First-principles data

[r2SCAN+rVV10] KAcS2 (space group R-3m): volume = 30.7 Å³/atom